DFT results

V3Mn3Si2 in R32, (10-11) surface | r2SCAN | work function φ: 4.0 eV
TaNbB in Cmcm | r2SCAN+rVV10 | shear modulus of elasticity: 127 GPa | Young's modulus: 324 GPa
rhombohedral NdFe₃(BO₃)₄ (neodymium ferroborate) in R32, rhombohedral, temperature: 300, mass of: Nd, mass: 40.0 | Boltzmann equation in r2SCAN+U, with Nd's mass set to 40 | mean phonon Γ/ω at 300 K (r2SCAN+U BTE, atomic mass of one species altered): 2.19 % | interband tunnelling share of the lattice thermal conductivity at 300 K (Boltzmann equation, r²SCAN+U, modified mass for one element): 15.45 % | 4ph share of the total scattering rate of heat-carrying phonons at 300 K (r2SCAN+U phonon BTE, mass substitution on one element): 18.8 % | phonon MFP at 50% κL accumulation at 300 K from the r2SCAN+U BTE with the atomic mass of one element modified: 8.3 nm
LuWO4 in P2/c | Boltzmann equation in r2SCAN+U | off-diagonal share of the phonon thermal conductivity at 300 K (Hubbard-corrected r2SCAN): 4.53 % | mean fractional phonon linewidth ⟨Γ/ω⟩ at T = 300 K from r²SCAN+U: 2.1 %
C15b NdMgNi₄ | r2SCAN (remark: 4f moments left out) | net spin moment: 0.1 μ_B/atom
monoclinic Ga₂Te₃ (gallium(III) telluride) in Cc, monoclinic, carriers: holes, level: amset, length: 16, thickness: 5, oxide: 1, gates: 2, supply: 0.7, off: -8 | DEVSIM, from AMSET on r2SCAN's bands | on-state drain current per unit width of the p-channel device: 1101 μA/μm
hexagonal Cs₂NaGaF₆ | r2SCAN | calculated density: 4.65 g/cm³ | formation energy with respect to competing phases: -33 meV atom⁻¹ | E_coh: 4.13 eV per atom
jimboite (manganese orthoborate) | HSE06 | calculated direct gap Eg^dir: 4.28 eV
tetragonal In₄SnSe₈ in P4̄, tetragonal | r2SCAN+rVV10 | bulk modulus B: 29 GPa
cubic Fe₂IrGa in F4̄3m, cubic, transition: Curie | r2SCAN linear response | Curie temperature TC in the mean-field approximation (linear-response method): 1375 K | linear-response Curie–Weiss temperature ΘCW: 1375 K | magnon band width W_mag (linear-response method): 451 meV
monoclinic Ag₂TeS₃ in Cc, monoclinic | the Bethe-Salpeter equation for an X-ray absorption spectrum (on r2SCAN's bands) (remark: at one of S's 3 sites) | BSE absorption cross-section at the first S K-edge peak: 0.26 Mb
trigonal ZrSe₂ (zirconium diselenide) in P3̄m1, trigonal | derived from AMSET without the carriers' screening of phonons (r2SCAN's bands fitted to HSE06's, with spin-orbit coupling), and from the phonons' Boltzmann equation (r2SCAN+rVV10) | ZT_max (p-type, T = 600 K, κph scaled from 300 K): 0.103